Simulation summary

At the r2SCAN+rVV10 with HSE06 band edges level, F$_{Se}$ in Ag$_{2}$In$_{2}$Se$_{3}$Te (C2, No. 5) (Wyckoff 4c, x = 0.25, y = 0.27, z = 0.74, in the chemical potential limit that most favors the defect) shows a formation energy with Fermi level at valence band top (charge +1) of 0.66 eV, a formation energy with Fermi level at valence band top (charge 0) of 1.57 eV and a formation energy with Fermi level at valence band top (charge -1) of 2.68 eV. At the r²SCAN level, the (103) Co$_{2}$HfSi$_{2}$ surface (I4/mmm, No. 139) (Co-terminated, with Si beneath) shows a surface energy of 2.15 J/m2.